{"formula": "tetragonal IrRh2Pt (110) surface", "sg": "P4/mmm", "case": "3.8 Å film", "xc": "HSE06 hybrid DFT", "calculated band gap [eV]": 0.00}
{"formula": "cubic Ba2CaRuO6 (110) surface", "sg": "Fm-3m", "case": "8.8 Å film", "xc": "PBEsol+DMFT", "remark": "not the ground state", "largest lasting moment of a d shell in the paramagnet [μB]": 2.295, "largest instantaneous moment of a d shell [μB]": 2.629}
{"formula": "triclinic Y6BiP2Te3", "sg": "P-1", "xc": "MGGAC", "density of states within about 0.4 eV of the Fermi level [states/eV per atom]": 0.319}
{"formula": "LaIrSn", "sg": "P-62m", "case": "(10-10) surface, 12.9 Å film", "xc": "r2SCAN+SOC", "work function [eV]": 2.77}
{"formula": "VMnAl2", "case": "(110) surface slab, about 12 Å thick, with Ga for the outermost Al", "xc": "PBEsol+DMFT", "calculated band gap [eV]": 0.00}
{"formula": "tetragonal Cd4SnSe5 (100) surface", "sg": "I4/mmm", "case": "8.0 Å film", "xc": "r2SCAN+rVV10", "surface energy [J/m2]": 0.53}
{"formula": "orthorhombic SnSi5CGe5", "sg": "Pmm2", "case": "neutral Si_{Sn} defect, 48-atom cell, from the pure elements", "xc": "PET-MAD-S 1.6 (machine-learned potential)", "defect formation energy [eV]": -0.51}
{"formula": "monoclinic Ga6As5Sb", "sg": "Pm", "case": "neutral V_{As} defect (site 2 of 5), 48-atom cell", "xc": "r2SCAN meta-GGA", "mean outward shift of the defect site's first shell of neighbours [Å]": -0.191, "largest shift of a host atom [Å]": 0.739}
{"formula": "tetragonal Ti3Mo2Ni", "sg": "P4/mmm", "case": "Hf_{Mo} defect, 1 in 8", "xc": "r2SCAN meta-GGA", "density of states within about 0.4 eV of the Fermi level [states/eV per atom]": 1.054}
{"formula": "trigonal Ga4P3Sb", "sg": "P3m1", "case": "neutral P_{i} defect, 32-atom cell, from the pure elements", "xc": "PBEsol+D3(BJ)", "remark": "doubtful: it includes the strain energy of another functional's geometry", "defect formation energy [eV]": 1.74}
{"formula": "monoclinic Nb2NiGe2 (100) surface", "sg": "C2/m", "case": "12.8 Å film", "xc": "HSE12s", "work function [eV]": 4.28}
{"formula": "Cd2Zn3S5", "sg": "Cm", "case": "(010) surface, 5.8 Å film", "xc": "DFT (PBEsol)", "electron affinity [eV]": 3.84}
{"formula": "monoclinic CsZnInP2 (010) surface", "sg": "C2/m", "case": "4.2 Å film", "xc": "DFT-LDA", "ionization energy [eV]": 3.98}
{"formula": "triclinic In2Ga5GeP2Sb6", "sg": "P1", "case": "close pair", "xc": "r2SCAN+SOC", "density of states within about 0.4 eV of the Fermi level [states/eV per atom]": 0.095}
{"formula": "anticotunnite dilithium oxide (010) surface", "case": "7.7 Å film", "xc": "PET-OMAD-S (machine-learned potential)", "surface energy [J/m2]": 0.83}
{"formula": "La2YCu3O6", "sg": "C2/m", "case": "(110) surface, 3.6 Å film", "xc": "r2SCAN meta-GGA", "electron affinity [eV]": 1.99}
{"formula": "tetragonal Co4PdAl5 (110) surface", "sg": "P4/mmm", "case": "6.0 Å film", "xc": "DFT (PBEsol)", "density of states within about 0.2 eV of the Fermi level [states/eV per atom]": 0.766, "spin polarisation near the Fermi level [%]": -10.08, "largest spin moment on one atom [μB]": 0.512}
{"formula": "monoclinic K2RuF2Cl4", "sg": "C2/m", "case": "neutral V_{Ru} defect, 36-atom cell, from the pure elements", "xc": "r2SCAN meta-GGA", "defect formation energy [eV]": 7.88}
{"formula": "In4AlP4As", "sg": "I-4m2", "case": "Zn substituting for Al, 1 in 5", "xc": "r2SCAN meta-GGA", "substitution energy [eV]": 1.41}
{"formula": "hexagonal germanium oxide", "xc": "r2SCAN0", "calculated widest gap near the Fermi level [eV]": 6.643, "calculated gap between filled and empty levels [eV]": 6.643, "observed": "band gap = 6.6 eV (hexagonal, quartz type)"}
{"formula": "orthorhombic MnFeGe (010) surface", "sg": "Pmmn", "case": "7.5 Å film", "xc": "HSE06 hybrid DFT", "work function [eV]": 4.45}
{"formula": "LaFe2AsN", "sg": "Cmcm", "xc": "r2SCAN meta-GGA", "bulk modulus [GPa]": 160}
{"formula": "SrCaZn2Si2", "sg": "P-3m1", "case": "(11-20) surface, 8.4 Å film", "xc": "HISS", "ionization energy [eV]": 3.83}
{"formula": "cubic TaCr2", "sg": "Fd-3m", "xc": "DFT (PBEsol)", "density of states within about 0.4 eV of the Fermi level [states/eV per atom]": 1.050}
{"formula": "triclinic Bi5SbS4Te5", "sg": "P1", "case": "neutral V_{Bi} defect (site 2 of 5), 30-atom cell", "xc": "rVV10", "calculated widest gap near the Fermi level [eV]": 0.446, "calculated gap between filled and empty levels [eV]": 0.000}
{"formula": "CsZnInCl6", "sg": "P312", "xc": "BEEF-vdW", "remark": "doubtful", "hole mass (harmonic mean over directions) [m_e]": 3.416}
{"formula": "monoclinic Fe2Ni5 (100) surface", "sg": "C2/m", "case": "5.0 Å film", "xc": "EAM (force field)", "surface energy [J/m2]": 1.99}
{"formula": "Co2NiAg", "sg": "P4mm", "case": "(110) surface, 3.7 Å film", "xc": "r2SCAN meta-GGA", "work function [eV]": 4.58}
{"formula": "orthorhombic Ru5Si3", "sg": "Pbam", "case": "Fe_{Ru} defect (next to 7 Ru and 6 Si), 1 in 20", "xc": "AM05", "remark": "doubtful: the result may owe much to the strain of another method's geometry", "density of states within about 0.4 eV of the Fermi level [states/eV per atom]": 0.744}
{"formula": "tetragonal CeOsSi3 (100) surface", "sg": "I4mm", "case": "12.5 Å film", "xc": "r2SCAN meta-GGA", "mean distance to the nearest neighbour [Å]": 2.486, "distance between the film's outermost nuclei [Å]": 10.60, "shortest distance between two atoms [Å]": 2.299}
{"formula": "Hg2Zn3S4Se", "sg": "Cm", "case": "P substituting for S (site 3 of 4), 1 in 20", "xc": "optPBE-vdW", "calculated widest gap near the Fermi level [eV]": 0.613, "calculated gap between filled and empty levels [eV]": 0.000}
{"formula": "monoclinic InAlPAs", "sg": "Cm", "xc": "HSE06 hybrid DFT", "volume [Å³/atom]": 24.1}